Simulation summary

Compound & Space group & Case & Functional & Remark & Result \\
\hline
InGaZnO4 in the amorphous state & - & O atom (bonded to 2 In and 1 Ga; 3.69 Å from the defect) at interstitial H (charge +1; as a hydroxyl; nearest metals Ga at 2.3 Å, Ga at 2.4 Å, Zn at 2.6 Å, Zn at 2.6 Å and Ga at 2.9 Å) & LAK on r²SCAN geometries & such values missed their lab check; a learned potential made the glass & quadrupole coupling C_Q of ¹⁷O 4.80 MHz \\
amorphous oxide of indium, gallium and zinc, metal atomic ratio 3:2:1 & - & - & DFT (r2SCAN) & a learned potential made the glass & mean coordination number of O 3.51 \\
hydrogen-passivated silicon (001) 2×1 surface with one Ga neighbour in the top layer, at the nearest equivalent site not bonded to the reaction site & - & reaction H* + H* → H2(g) (recombinative desorption) at the two atoms of one dimer (Si-H and Si-H), no H on Ga, 2.36 nm² cell & rev-vdW-DF2//r²SCAN+rVV10 & r2SCAN+rVV10 missed its lab check on barriers & activation barrier 2.50 eV; reverse barrier (from the adsorbed products) 0.65 eV \\
gaseous GeF2(OH) & - & name: difluoro(hydroxo)germanium & ωB97M-V without VV10//ωB97X-D3(BJ) & - & dipole moment 2.88 D \\
zinc-blende AlAs & No. 216 & Cu_Al, charge -2, no free-carrier scattering, 1e20 defects/cm³ & HSE06 (partly with r²SCAN force constants) + T-matrix and Boltzmann transport & the same calculation in r2SCAN missed its lab check on dopants that give free carriers; the defect's scattering is probably a little low & lattice thermal conductivity at 200 K 57.6 W/(m K); lattice thermal conductivity at 400 K 32.6 W/(m K); lattice thermal conductivity at 600 K 23.4 W/(m K) \\
alpha-cristobalite SiO2 (101) surface, single silanol coverage 4.9 /nm² & - & reaction O-Si(nPr)(OMe)2* + H2O → O-Si(OH)(OMe)2* + C3H8 (co-reactant's ligand exchange; following O-H* + Si(nPr)(OMe)3 → O-Si(nPr)(OMe)2* + MeOH; the grafted Si is bonded to one O of the surface), 1.63 nm² cell & r²SCAN+rVV10 & - & zero-point correction to the activation barrier (from the adsorbed state) -0.13 eV; zero-point correction to the transition-state energy (relative to the separated reactants) -0.02 eV; zero-point correction to the adsorption energy before reaction 0.11 eV; zero-point correction to the reaction energy (from the separated reactants to the separated products) 0.05 eV \\
clean Pt(111) surface & - & inhibitor layer of pyridine (bound by pyridine → C5H4N* + ½ H2), 1.67 nm² cell, 0.6 molecules per nm² & r²SCAN+rVV10 & - & work function 4.87 eV \\
an adlayer of atomic I on Si-terminated TaSi2(10-12) & - & 1.53 nm² cell & optB88-vdW//rev-vdW-DF2 & not checked against measurements & mean formation energy per adsorbate (0.7 per nm², against I2(g)) -1.57 eV; mean formation energy per adsorbate (2.6 per nm², against I2(g)) -1.59 eV; mean formation energy per adsorbate (3.9 per nm², against I2(g)) -1.56 eV; mean formation energy per adsorbate (5.2 per nm², against I2(g)) -1.56 eV; mean formation energy per adsorbate (6.5 per nm², against I2(g)) -1.42 eV \\
bare TiN(100) slab & - & HfCl4 adsorbed on a full inhibitor layer of bis(dimethylamino)dimethylsilane (bound by SiMe2(NMe2)2 → SiC4H12N* + C2H6N*; 1.1 per nm²), 1.78 nm² cell & transition-state theory on rev-vdW-DF2//r²SCAN+rVV10 & not checked against measurements; its electronic state is in doubt; with estimated vibrations & Arrhenius activation energy of molecular desorption (250 °C) 2.48 eV; log10 of the rate constant of molecular desorption in s⁻¹ (150 °C) -11.5; log10 of the rate constant of molecular desorption in s⁻¹ (250 °C) -5.9; log10 of the rate constant of molecular desorption in s⁻¹ (350 °C) -2.1 \\
anation of [In(H2O)6]³⁺ by CH2N5⁻ in aqueous medium to yield [In(CH3N5)(OH)(H2O)4]²⁺ and H2O & - & ligand, in any protonation state: 5-aminotetrazolate & PBE0-D3(BJ)/SMD//B3LYP-D4 with no outer waters & the same calculation in ωB97M-V/SMD missed its lab check; the method's mean absolute error on like measurements is 8.8 log units & log10 of the binding constant at 25 °C 13.8 \\
bare monoclinic HfO2(001) & - & ordered monolayer of the alcohol C4H10O (R-OH → RO* + H*, R = butyl, H* on a surface anion), 3.79 molecules per nm², 1 per cell & rev-vdW-DF2 & - & number of gauche bonds in the tails 0 per cell; mean number of bonds to the surface 2 per molecule; mean bond length from the molecule's O to the surface's Hf 2.15 Å \\
V_O near the a-ZrO2/a-SiO2 interface & - & 5.6 Å into the amorphous ZrO2 from interface 1, at a site bonded to 3 Zr & hybrid DFT (HSE06) & one site in one model; a lower structure may be missing; this method missed its lab check & transition level above valence band of amorphous ZrO2 (+2/+1) 4.03 eV; transition level below conduction band of amorphous ZrO2 (+2/+1) 1.03 eV; transition level above valence band of amorphous SiO2 (+2/+1) 4.71 eV; transition level below conduction band of amorphous SiO2 (+2/+1) 2.76 eV \\
amorphous In-Ga-Zn oxide (In:Ga:Zn = 1:1:2) & - & Ga atom (bonded to 4 O; 2.23 Å from the defect) at an O vacancy (charge +2; the missing O was bonded to 2 Ga and 1 Zn; nearest metals Zn at 1.9 Å, Ga at 2.2 Å, Zn at 2.5 Å, Zn at 2.6 Å and Ga at 2.9 Å) & DFT (r2SCAN) & not checked against measurements; a learned potential made the glass; includes a lasting rearrangement of the glass; without the cell's charged background, about 0.2 eV higher per unit of positive charge; with the core hole its sign may differ & initial-state Ga 1s binding-energy shift (relative to its element's mean in the defect-free film) 0.53 eV; initial-state Ga 1s binding-energy shift (relative to the same atom without the defect) 0.34 eV \\
clean (110) surface of NiAl & - & Cl atom (bonded to Ti, and to Al of the surface; one of 4 alike) of intact adsorbed TiCl4, coverage 1.08 per nm² & r²SCAN+rVV10 & - & bond length Cl-Ti 2.38 Å; bond length Cl-Al (to the surface) 2.44 Å; height above the adsorbate-free surface's top heavy atom 2.6 Å \\
HfO2 on SiO2 (both amorphous, model 2) & - & Si atom (bonded to 4 O at 1.60 to 1.64 Å; 5.7 Å into the amorphous SiO2 from the interface) in a stack & r²SCAN ΔSCF on HSE06 geometries & atoms' shifts narrowly missed their lab check; one small model of the interface; the frozen core made Si's shifts 12% too large in test molecules & core-level Si 2p binding-energy shift (relative to the mean line inside the amorphous SiO2) 0.19 eV \\
free pair of neutral copper and iridium atoms & - & lowest electronic state found, classical scattering by the repulsive part of the potential, by centre-of-mass energy & scalar-relativistic PBE0 & not checked against measurements & momentum-transfer cross section (at 100 eV) 4.26 Å²; momentum-transfer cross section (at 300 eV) 2.78 Å²; momentum-transfer cross section (at 1000 eV) 1.61 Å²; momentum-transfer cross section (at 3000 eV) 0.915 Å² \\